CCSD(T)//ωB97X-D3(BJ) run on gaseous Cu(NH2)2, name: diamidocopper (remark: not checked against measurements) finished: vertical ionization energy = 8.02 eV, IP_ad (cation rearranges during geometry optimization) = 7.69 eV, EA (vertical) = 1.61 eV, adiabatic electron affinity = 1.88 eV, VDE of the anion = 2.79 eV
r²SCAN-D4//ωB97X-D3(BJ) run on gaseous Ru(cod)(CO)2, name: dicarbonyl(1,5-cyclooctadiene)ruthenium (remark: not checked against measurements) finished: vertical ionization energy = 7.52 eV, IE_ad = 6.55 eV, EA (vertical) = 0.88 eV, adiabatic electron affinity = 1.23 eV, VDE of the anion = 1.61 eV
B2GP-PLYP-D3(BJ)//ωB97X-D3(BJ) run on gaseous AlCl2(OSiH3), name: dichloro(siloxo)aluminium (remark: not checked against measurements) finished: vertical ionization energy = 11.55 eV, IE_ad = 10.72 eV, adiabatic electron affinity = 1.09 eV, VDE of the anion = 2.50 eV
r²SCAN-D4//ωB97X-D3(BJ) run on gaseous SnEt2Cl2, name: dichlorodiethyltin (remark: not checked against measurements) finished: vertical ionization energy = 9.26 eV, IE_ad = 8.76 eV, adiabatic electron affinity = 1.23 eV, VDE of the anion = 2.69 eV
PBE0-D3(BJ)//ωB97X-D3(BJ) run on gaseous Ir(PF3), name: (trifluorophosphine)iridium (remark: not checked against measurements) finished: vertical ionization energy = 8.49 eV, IE_ad = 8.23 eV
B2GP-PLYP-D3(BJ)//ωB97X-D3(BJ) run on gaseous SnH3(NHMe), name: trihydrido(methylamido)tin (remark: not checked against measurements) finished: vertical ionization energy = 8.67 eV, IE_ad = 7.95 eV
ωB97M-V//ωB97X-D3(BJ) run on gaseous SiH3(NHMe), name: (methylamino)silane (remark: not checked against measurements) finished: vertical ionization energy = 9.13 eV, IE_ad = 8.63 eV
B2GP-PLYP-D3(BJ)//ωB97X-D3(BJ) run on gaseous CaS, name: calcium monosulfide (remark: not checked against measurements) finished: vertical ionization energy = 6.85 eV, IE_ad = 6.62 eV, EA (vertical) = 1.24 eV, adiabatic electron affinity = 1.37 eV, VDE of the anion = 1.36 eV
ωB97M-V//ωB97X-D3(BJ) run on gaseous FeI2(CO)2, name: dicarbonyldiiodoiron (remark: not checked against measurements; far from the other functionals; a ground state's spin is unsure) finished: vertical ionization energy = 8.91 eV
B2GP-PLYP-D3(BJ)//ωB97X-D3(BJ) run on gaseous TeOF4, name: tetrafluorooxotellurium (remark: not checked against measurements) finished: vertical ionization energy = 12.87 eV, IE_ad = 11.98 eV, EA (vertical) = 2.17 eV, VDE of the anion = 5.07 eV
ωB97M-V//ωB97X-D3(BJ) run on gaseous CdF, name: cadmium monofluoride (remark: not checked against measurements) finished: vertical ionization energy = 8.98 eV, IE_ad = 8.90 eV, EA (vertical) = 1.97 eV, adiabatic electron affinity = 2.11 eV, VDE of the anion = 2.33 eV
ωB97M-V//ωB97X-D3(BJ) run on gaseous NHiPr, name: isopropylaminyl radical (remark: not checked against measurements; spin-contaminated) finished: vertical ionization energy = 9.91 eV